Computed values

- anatase TiO2(001) bearing 4.7 terminal OH groups per nm², after uptake of 1.6 HCl per nm², A = 1.28 nm² per surface cell: r2SCAN+rVV10 (remark: from a provisional projection) mean Cl-Ti ICOHP (added Cl bonded to 1 Ti) -3.16 eV, mean Cl-Ti bond order ICOBI (added Cl bonded to 1 Ti) 0.60